DFT results

* LaSSbZn (R-3m), Sc substituting for La (Sc(La)), substituted fraction x = 1/8: DFT-PBEsol substitution energy E_sub 1.08 eV
* 1T-Se2Ti, Pb substituting for Ti (Pb(Ti)), substituted fraction x = 1/9: r2SCAN+rVV10 substitution energy E_sub 4.29 eV
* IrTa (Pmma), Pt substituting for Ta (Pt(Ta)) (site 2 of 2), substituted fraction x = 1/12: SevenNet-l3i5 (machine-learned potential) substitution energy E_sub -0.25 eV
* 6R-S2Ta, Ce substituting for Ta (Ce(Ta)) (site 2 of 2), substituted fraction x = 1/8: rVV10 substitution energy E_sub -0.02 eV
* Pd2Te2SeS, B substituting for Se in a sheet, 1 in 4: HSE06+D3(BJ) (remark: doubtful: it includes the strain energy of another functional's geometry) substitution energy E_sub 2.95 eV
* Pt2NiCuAl6 (Cm), Mn substituting for Pt (next to 8 Al, 2 Cu and 1 Pt), 1 in 6: DFT-PBEsol substitution energy E_sub 2.39 eV
* BaBiP2Pd4 (P4/mmm), As substituting for Bi (As(Bi)), substituted fraction x = 1/4: PET-OMat-S (machine-learned potential) substitution energy E_sub 0.18 eV
* Ga3K (F222), Hg substituting for Ga (Hg(Ga)) (6-fold site), substituted fraction x = 1/18: DFT-PBEsol substitution energy E_sub 0.04 eV
* Co3FePt4 (I4/mmm), Cu substituting for Co (Cu(Co)) (next to 4 Co and 8 Pt), substituted fraction x = 1/12: PET-OMat-S (machine-learned potential) substitution energy E_sub 0.04 eV
* GeTi2 (P4/nmm), Hf substituting for Ti (Hf(Ti)) (5-fold site), substituted fraction x = 1/16: DFT-r2SCAN substitution energy E_sub -0.18 eV
* As3BrO6Pb2 (P2_1/m), S substituting for Br (S(Br)), substituted fraction x = 1/4: DFT-HSE06 substitution energy E_sub 2.65 eV
* Pb3S4Sn (Pm), Bi substituting for Sn (Bi(Sn)), substituted fraction x = 1/4: vdW-DF2 (remark: doubtful: it includes the strain energy of another functional's geometry) substitution energy E_sub 1.00 eV
* CdNi4Sc (F-43m), Fe substituting for Ni (Fe(Ni)), substituted fraction x = 1/16: DFT-PBEsol substitution energy E_sub 0.60 eV
* In2Ga2Al3As7 (Cm), Cd substituting for Al (site 3 of 3), 1 in 9: DFT (LDA) (remark: doubtful: it includes the strain energy of another functional's geometry) substitution energy E_sub 1.33 eV
* B4RuW (P-6m2), Hf substituting for W (Hf(W)), substituted fraction x = 1/4: WC (remark: doubtful: it includes the strain energy of another functional's geometry) substitution energy E_sub 1.10 eV
* CaO5V2 (Pmmn), Ir substituting for vanadium (Ir(V)), substituted fraction x = 1/8: DFT (LDA) (remark: doubtful: it includes the strain energy of another functional's geometry) substitution energy E_sub 6.44 eV
* AlBNP (Pmc2_1), Ge substituting for B (Ge(B)), substituted fraction x = 1/8: DFT-r2SCAN substitution energy E_sub 2.33 eV
* 1T-Te2Ti (P-3m1), Sc substituting for Ti (Sc(Ti)), substituted fraction x = 1/9: MACE-MPA-0 (machine-learned potential) (remark: doubtful: it includes the strain energy of another functional's geometry) substitution energy E_sub -0.66 eV
* MgTe4Y2 (I4_1/amd), P substituting for Te (P(Te)), substituted fraction x = 1/16: vdW-DF-C09 (remark: doubtful: it includes the strain energy of another functional's geometry) substitution energy E_sub 1.46 eV
* β-GaSe (P6_3/mmc), Nb substituting for Ga (Nb(Ga)), substituted fraction x = 1/16: rMS-RPBEl (remark: doubtful: it includes the strain energy of another functional's geometry) substitution energy E_sub 1.99 eV
* cubic K2 O6 Ru1 Sc1 (Fm-3m), rubidium dopant on a potassium site, 1 in 8: DFT-HSE06 (remark: doubtful: it includes the strain energy of another functional's geometry) substitution energy E_sub 0.41 eV
* BaMg2Si2 (I4/mmm), Y substituting for Ba (Y(Ba)), substituted fraction x = 1/5: PET-OMat-S (machine-learned potential) substitution energy E_sub 0.45 eV
* C5Hf2Nb2V (R-3m), Mo substituting for Nb (Mo(Nb)), substituted fraction x = 1/8: PET-OMat-S (machine-learned potential) substitution energy E_sub 1.15 eV
* orthorhombic GeS (Pnma), Bi substituting for Ge (Bi(Ge)), substituted fraction x = 1/16: r2SCAN+rVV10 (remark: doubtful) substitution energy E_sub 0.69 eV